Simulation summary

gas-phase dissociative ionization e⁻ + TePhCl → TePh⁺ + Cl + 2 e⁻
functional: B2GP-PLYP-D3(BJ)//ωB97X-D3(BJ)
remark: not checked against measurements
thermochemical threshold at 0 K: 10.43 eV

gas-phase channel e⁻ + SbCl$_3$·C5H5N → SbCl$_3$ + C5H5N•⁺ + 2 e⁻, py: pyridine
functional: ωB97M-V//ωB97X-D3(BJ)
remark: not checked against measurements
thermochemical threshold at 0 K: 9.63 eV

gas-phase dissociative electron attachment e⁻ + Mg(SiMe3)Cl → MgCl⁻ + SiMe3
functional: r²SCAN-D4//ωB97X-D3(BJ)
remark: not checked against measurements
thermochemical threshold at 0 K: 0.79 eV

the gas-phase dissociative ionization e⁻ + RuH(hfac)(CO)2 → Ru(hfac)(CO)2 + H⁺ + 2 e⁻, hfac: hexafluoroacetylacetonato
functional: B2GP-PLYP-D3(BJ)//ωB97X-D3(BJ)
remark: not checked against measurements
thermochemical threshold at 0 K: 16.44 eV

gas-phase dissociative electron attachment e⁻ + Sc(NH2)(OiPr)2 → Sc(OiPr)2⁻ + NH2
functional: B2GP-PLYP-D3(BJ)//ωB97X-D3(BJ)
remark: not checked against measurements
thermochemical threshold at 0 K: 3.58 eV

gas-phase dissociative ionization e⁻ + Ge(Me-amd)2 → Ge(Me-amd) + Me-amd⁺ (rearranged) + 2 e⁻, Me-amd: N,N'-dimethylacetamidinato
functional: PBE0-D3(BJ)//ωB97X-D3(BJ)
remark: not checked against measurements
thermochemical threshold at 0 K: 11.13 eV

the gas-phase ion-pair formation e⁻ + AsH2(SMe) → AsH2⁻ + SMe⁺ (rearranged) + e⁻
functional: B2GP-PLYP-D3(BJ)//ωB97X-D3(BJ)
remark: not checked against measurements
thermochemical threshold at 0 K: 9.19 eV

gas-phase dissociative ionization e⁻ + Se(NH2)(NEt2) → Se(NH2)⁺ + NEt2 + 2 e⁻
functional: B2GP-PLYP-D3(BJ)//ωB97X-D3(BJ)
remark: not checked against measurements
thermochemical threshold at 0 K: 10.48 eV

gas-phase dissociative ionization e⁻ + YCl2(OSiMe3) → YCl(OSiMe3) + Cl⁺ + 2 e⁻
functional: ωB97M-V//ωB97X-D3(BJ)
remark: not checked against measurements
thermochemical threshold at 0 K: 18.35 eV

gas-phase dissociative ionization e⁻ + BH(NMe2)2 → BH(NMe2) + NMe2⁺ (rearranged) + 2 e⁻
functional: ωB97M-V//ωB97X-D3(BJ)
remark: not checked against measurements
thermochemical threshold at 0 K: 10.61 eV

gas-phase dissociative electron attachment e⁻ + GeMe3(dmp) → GeMe2(dmp)⁻ + CH3, dmp: 3-dimethylaminopropyl
functional: B2GP-PLYP-D3(BJ)//ωB97X-D3(BJ)
remark: not checked against measurements
thermochemical threshold at 0 K: 2.14 eV

the gas-phase dissociative ionization e⁻ + TiPh(OMe)3 → Ti(OMe)3⁺ + Ph + 2 e⁻
functional: B2GP-PLYP-D3(BJ)//ωB97X-D3(BJ)
remark: not checked against measurements
thermochemical threshold at 0 K: 9.48 eV

the gas-phase dissociative ionization e⁻ + MnCp(C2Me2)(CO) → MnCp(C2Me2)⁺ + CO + 2 e⁻, C2Me2: 2-butyne
functional: ωB97M-V//ωB97X-D3(BJ)
remark: not checked against measurements; a ground state's spin is unsure
thermochemical threshold at 0 K: 6.21 eV

gas-phase DEA channel TaF$_4$(NiPr$_2$) + e⁻ → TaF$_3$(NiPr$_2$)⁻ (rearranged) + F
functional: PBE0-D3(BJ)//ωB97X-D3(BJ)
remark: not checked against measurements
thermochemical threshold at 0 K: 5.04 eV

gas-phase dissociative electron attachment e⁻ + Mg(EtCp)(OH) → Mg(EtCp)⁻ + OH
functional: ωB97M-V//ωB97X-D3(BJ)
remark: not checked against measurements
thermochemical threshold at 0 K: 3.60 eV

the gas-phase dissociative electron attachment e⁻ + SiF3(hmds) → SiF2(hmds)⁻ + F, hmds: bis(trimethylsilyl)amido
functional: B2GP-PLYP-D3(BJ)//ωB97X-D3(BJ)
remark: not checked against measurements
thermochemical threshold at 0 K: 5.09 eV

gas-phase dissociative ionization e⁻ + BMe3(PMe3) → BMe2(PMe3)⁺ + CH3 + 2 e⁻
functional: B2GP-PLYP-D3(BJ)//ωB97X-D3(BJ)
remark: not checked against measurements
thermochemical threshold at 0 K: 8.26 eV

gas-phase dissociative electron attachment e⁻ + LaPhCl2 → LaCl2⁻ + Ph
functional: ωB97M-V//ωB97X-D3(BJ)
remark: not checked against measurements
thermochemical threshold at 0 K: 2.20 eV

gas-phase dissociative electron attachment e⁻ + PCl2(hmds) → PCl(hmds) + Cl⁻, hmds: bis(trimethylsilyl)amido
functional: B2GP-PLYP-D3(BJ)//ωB97X-D3(BJ)
remark: not checked against measurements
thermochemical threshold at 0 K: -0.20 eV

gas-phase dissociative ionization e⁻ + Si(OMe)3(Me-amd) → Si(OMe)2(Me-amd)⁺ + OCH3 + 2 e⁻, Me-amd: N,N'-dimethylacetamidinato
functional: PBE0-D3(BJ)//ωB97X-D3(BJ)
remark: not checked against measurements
thermochemical threshold at 0 K: 8.74 eV

the gas-phase dissociative ionization e⁻ + SnCl4(OH2) → SnCl4 + H2O⁺ + 2 e⁻
functional: CCSD(T)//ωB97X-D3(BJ)
remark: not checked against measurements
thermochemical threshold at 0 K: 12.78 eV

electron-induced ion-pair dissociation of gaseous MgH(NiPr$_2$) into the MgH⁻ anion and a rearranged NiPr$_2$⁺ cation
functional: B2GP-PLYP-D3(BJ)//ωB97X-D3(BJ)
remark: not checked against measurements
thermochemical threshold at 0 K: 7.00 eV

the gas-phase ion-pair formation e⁻ + Ni(dmae)2 → Ni(dmae)⁻ + dmae⁺ (rearranged) + e⁻, dmae: 2-dimethylaminoethoxo
functional: r²SCAN-D4//ωB97X-D3(BJ)
remark: not checked against measurements; a ground state's spin is unsure
thermochemical threshold at 0 K: 9.04 eV

the gas-phase dissociative ionization e⁻ + W(C2Me2)(CO)5 → W(CO)5⁺ + MeC≡CMe + 2 e⁻, C2Me2: 2-butyne
functional: r²SCAN-D4//ωB97X-D3(BJ)
remark: not checked against measurements
thermochemical threshold at 0 K: 9.88 eV